Calculated properties

tetragonal Mg$_5$Zn$_5$Te$_6$Se$_4$ (No. 115) by HSE06 -> mean atomic volume 28 Å³/atom
hexagonal BeWN$_2$ (No. 186) by r²SCAN+rVV10 -> mean atomic volume 9 Å³/atom
tetragonal TiRh$_3$Al$_2$ (No. 129) by r²SCAN-L -> mean atomic volume 14 Å³/atom
rhombohedral Ti$_9$In$_4$C$_6$ (No. 166) by r²SCAN -> mean atomic volume 14 Å³/atom